{"compound": "Nb6TeSe", "space_group": "Pm-3", "method": "HSE12s+SOC", "density of states within about 0.4 eV of the Fermi level [states/eV per atom]": 0.457, "shear modulus (Hill average) [GPa]": 96.30, "Young's modulus (Hill average) [GPa]": 244.5, "highest zone-centre vibration of the computed cell [cm⁻¹]": 286.4, "energy of mixing from Nb3Te and Nb3Se in the Pm-3n structure [meV/atom]": 18.13, "Poisson's ratio (Hill average)": 0.269}
{"compound": "magnesium zinc selenide (MgZn₃Se₄)", "space_group": "P4̄m2", "method": "GW (G0W0@HSE06)", "calculated smallest direct gap [eV]": 3.243}
{"compound": "potassium zinc lead oxide (K₂ZnPbO₄)", "space_group": "P2/m", "method": "EV93", "hole mass (harmonic mean over directions) [m_e]": 1.546}
{"compound": "Ga3VO7", "space_group": "R3m", "system": "+2% biaxial strain in the (11-20) plane", "method": "sX-LDA", "calculated band gap [eV]": 4.95}
{"compound": "YFe2Ga2C", "space_group": "P4/mmm", "system": "+3% biaxial strain in the (001) plane", "method": "DFT-PBEsol", "volume [Å³/atom]": 13.7}
{"compound": "CaLaS2", "space_group": "R-3m", "method": "DFT (r2SCAN)", "volume [Å³/atom]": 24.3}
{"compound": "cesium lithium indium fluoride (Cs₂LiInF₆)", "space_group": "P3̄m1", "system": "+2.25% shear deformation between [112̄0] and [0001]", "method": "DFT (r2SCAN)", "remark": "without LO-TO splitting", "top optical phonon [cm-1]": 520}
{"compound": "HgIn2PbBr4", "space_group": "C2/m", "method": "PET-OMat-S (machine-learned potential)", "volume [Å³/atom]": 35.9}